Computed values

| Compound | Symmetry | Method | Bulk elastic modulus [GPa] |
|---|---|---|---|
| CdZnCu2Pt4Sc8 | P2/m | PBEsol | 121 |